At the rev-vdW-DF2 level, an ordered monolayer of the thiol C7H8S (R-SH → RS* + ½ H2, R = benzyl) on bare Ir(111) (5.24 molecules per nm², 2 per cell) (remark: this kind of calculation missed its lab check; such tilts were far too large) shows a mean tilt of the tails from the surface normal of 12.5 degrees.